We ran HSE on phosphorus at the nitrogen position (next to 3 In, 1 Sc and 2 Y) in InScYN3 in P2/m, No. 10 (1 of 12 replaced) and found that its calculated largest gap near EF is 2.018 eV and its calculated gap between the highest occupied and lowest unoccupied levels is 2.018 eV. We ran r²SCAN on the (11-20) facet of VInSe2 in P-6m2, No. 187 (6.6 Å thick layer) and found that its DOS near EF (about ±0.2 eV) is 0.383 states/eV per atom. When Ga2Cr3Mn in Amm2, No. 38 is calculated with GGA-PBEsol, the calculated band gap Eg is 0.00 eV. We ran GGA-PBEsol on InGaAl3Sb5 in Imm2 and found that its calculated largest gap near EF is 0.585 eV and its calculated gap between the highest occupied and lowest unoccupied levels is 0.585 eV. When HgInAu5AgMg4 in P2/m, No. 10 is calculated with r²SCAN, the DOS near EF (about ±0.4 eV) is 0.243 states/eV per atom and the energy relative to the composition-weighted average of Mg4Ag6InHg and Mg4Au6InHg in their P2/m forms is -17.27 meV per atom. We ran GGA-PBEsol on the (100) surface of ScHf2Zn9 in C2/m (8.4 Å film) and found that its surface energy γ is 1.61 J/m². When Al3Co2Ti in P4/mmm, No. 123 is calculated with HSE (remark: doubtful: it includes the strain energy of another functional's geometry), the formation energy per atom is -0.43 eV atom⁻¹. When the (1 0 1) facet of PtMo in P4/mmm, No. 123 (6.8 Å thick layer) is calculated with r²SCAN+SOC, the DOS near EF (about ±0.2 eV) is 1.068 states/eV per atom. When Mo6WTa2 in C2/m, No. 12 is calculated with PET-OMAD-S (machine-learned potential) (remark: without LO-TO splitting), the top zone-centre optical mode is 250 cm⁻¹. We ran HSE on the (11-20) facet of AgYS2 in P3m1, No. 156 (8.0 Å thick layer) and found that its surface energy γ is 0.57 J/m². When the (001) surface of VMo11 in Immm (6.6 Å film) is calculated with GGA-PBEsol, the work function φ is 4.86 eV. When silver at the indium position (6-fold site) in InSr2 in P31m, No. 157 (1 of 9 replaced) is calculated with r²SCAN+D3(BJ)-ATM, the substitutional energy is 0.75 eV.